Crystal	System	Functional	Remark	Segregation energy from a substitutional site in bulk Mo (negative if bound) (most stable site) [eV]
Pd at the Σ13 (431)[-111] symmetric tilt grain boundary in bcc Mo	1.01 nm² per solute atom	r2SCAN	this method missed its lab check	-0.86